Computed values

BaAg2SiO3Se (Cmm2), +2% biaxial strain in the (100) plane, other dimensions held | r2SCAN | energy relative to the unstrained cell: 5.354 meV/atom | mean in-plane stress, positive in tension: 2.252 GPa
ordered Hf₀.₅Zr₀.₅TiNiRu (#115) | r2SCAN | bulk modulus: 182 GPa
SnZnPb₂Te₄ (#123) | r2SCAN | density of states within about 0.2 eV of the Fermi level: 0.137 states/eV per atom
In₅LiS₄Se₄ (#111) | PBEsol | calculated smallest direct gap: 1.065 eV